DFT results

We ran r2SCAN on zirconium diffusing by the vacancy mechanism in hafnium nitride (HfN) (Fm-3m) (on the Hf sublattice, in a pair with one Hf vacancy) and found that its net atomic charge of Zr from Bader analysis, lowest-energy state is 1.86 e, its magnetic moment of the zirconium atom in the minimum-energy configuration is 0 μ_B, its defect relaxation volume in the ground state is -1.9 Å³ and its nearest zirconium-nitrogen separation in the lowest-energy state is 2.29 Å.
We ran r2SCAN on r2SCAN+rVV10 geometries on a surface Zr atom (bonded to 6 O, and to N of the adsorbate; 1.5 Å below the adsorbate-free surface's top heavy atom) beside intact adsorbed HNMe2 on (-111)-oriented monoclinic ZrO2 after surface hydroxylation (4.5 × 10¹⁴ OH/cm² in bridging sites) (coverage 0.75 × 10¹⁴ cm⁻²) and found that its Bader charge on Zr in the ground state is 2.64 e and its final-state Bader charge of Zr, including the core-hole charge is 2.69 e.
When Ga on Al's site next to Zr on Al's site in alpha-Al2O3 (R-3c) (charge +1, atom: Zr with 6 O at 1.99 to 2.14 Å, part of the defect) is calculated with r2SCAN, the ground-state Bader charge of Zr is 2.65 e.